Simulation summary

| Compound | Space group | Case | Theory | Remark | Isotropic ²⁹Si hyperfine coupling a [MHz] | Axial ²⁹Si hyperfine coupling b (A∥ = a + 2b) [MHz] |
|---|---|---|---|---|---|---|
| diamond cubic elemental silicon | Fd3̄m | (Zn_Si–Hᵢ) defect complex, charge 0, spin 1/2, about C1 symmetry, nucleus: Si with 3 Si at 2.32 to 2.35 Å and 1 Zn at 2.39 Å, with the most spin | HSE06 | probably depends on the cell's size; the isotropic part lacks core polarization | -49.9 | -25.5 |
| 4H-carborundum | - | point defect Taᵢ, 4H polytype, charge 0, spin 1/2, about C3v symmetry, nucleus: Si with 4 C at 1.86 to 1.88 Å, 4.98 Å from the atom with the most spin, mean of 3 alike | PBEsol on HSE06 geometries | the isotropic part lacks core polarization | -11.5 | -0.45 |